First-principles data

r2SCANh run on La7Ag8ScO16 (P-1) finished: enthalpy of formation = -2.38 eV per atom
r2SCAN run on TaW3 (Immm, no. 71) finished: modulus of elasticity in shear = 131 GPa, elastic modulus (E) = 342 GPa
r2SCAN+U run on MnV2O5 (Cmcm, no. 63) finished: average volume per atom = 11.4 Å3/atom
DD-r2SCANH with spin-orbit coupling run on BePbP2 (I-42d) finished: excess of the smallest direct bandgap over the fundamental bandgap at the DD-r2SCANH level = 0.15 eV
a learned potential, on slabs that it relaxed and DFT didn't run on BaNi2In9 (P6/mmm, no. 191), face: (0 0 1) finished: ⟨γ⟩_Wulff (MLIP-relaxed slabs, not DFT-relaxed) = 0.69 J/m2, relative area of the predominant {hkl} family on the equilibrium crystal shape (ECS), from MLIP-optimized slabs without DFT reoptimization = 42 %, flatness of the Wulff construction from slabs optimized with a machine-learned interatomic potential and not with DFT = 1, equilibrium crystal shape (ECS) elongation from MLFF-relaxed slabs without DFT relaxation = 1, sphericity Ψ of the Wulff construction from slabs optimized with a machine-learned interatomic potential and not with DFT = 0.96, area fraction of {001} facets in the Wulff shape (MLIP-relaxed slabs, no DFT relaxation) = 8.1 %
PBEsol run on HoY3Fe4Ge8O28 (P1, no. 1) finished: modulus of elasticity in shear = 43 GPa, elastic modulus (E) = 113 GPa
r2SCAN run on Ba2NiUO6 (Fm-3m, no. 225) finished: calculated density = 7.66 g/cm³, formation energy ΔEcp relative to the most competing phases = -13 meV per atom, cohesive energy = 6.07 eV per atom
HSE06 run on CaHfO3 (R3c) finished: total magnetic moment per atom = 0.00 μ_B/atom
r2SCAN run on α-Fe6Ga5(0 0 1) finished: surface energy = 1.62 J/m2
r2SCAN+rVV10 run on lithium cadmium borate (P-1, no. 2) finished: modulus of elasticity in shear = 35 GPa, elastic modulus (E) = 93 GPa
r2SCAN run on potassium molybdate (C2/m, no. 12) finished: enthalpy of formation = -2.28 eV per atom [lab value: formation enthalpy -1498.7 kJ/mol (298 K)]
r2SCAN run on Co2GaGe2(01-11) (P-3m1, no. 164), no spin finished: surface energy = 1.25 J/m2